First-principles data

Calculations on MnRhCoSi (space group F-43m, #216) (-2% biaxial strain in the (001) plane) with HSE06 yield a density of states within about 0.2 eV of the Fermi level of 0.209 states/eV per atom, a spin polarisation near the Fermi level of 69.48 % and a largest spin moment on one atom of 3.750 μB.

With MS0, we obtain for Sb2Au2Sn (space group P3m1, #156) a density of states within about 0.2 eV of the Fermi level of 0.483 states/eV per atom.